With PBEsol, we obtain for Ba2ZnTeO6 (Fm-3m) a birefringence Δn (ne − no) of 0.000.
Calculations on rhombohedral Mg₃O₈Sb₂ (R3̄m, No. 166) with PBEsol (remark: doubtful: two programs disagree under PBEsol) yield a birefringence Δn (ne − no) of 0.091.
With r²SCAN, we obtain for hexagonal InNaO₂ (P6₃/mmc, No. 194) (remark: doubtful: two programs disagree under PBEsol) a birefringence Δn (ne − no) of -0.223.
Calculations on Ca3HgF8 (Pm-3m) with PBEsol yield a birefringence Δn (ne − no) of 0.000.
Calculations on cubic AlBa₂NbO₆ (Fm3̄m, No. 225) with PBEsol yield a birefringence Δn (ne − no) of 0.000.
With LDA, we obtain for cubic AuBa₂O₆Sc (Fm3̄m, No. 225) a birefringence Δn (ne − no) of 0.000.
Calculations on Na2TiCl6 (P-3m1) with r²SCAN (remark: doubtful: two programs disagree under PBEsol) yield a birefringence Δn (ne − no) of -0.092.
Calculations on Sr2STe (P4/nmm) with PBEsol (remark: doubtful: two programs disagree under PBEsol) yield a birefringence Δn (ne − no) of -0.033.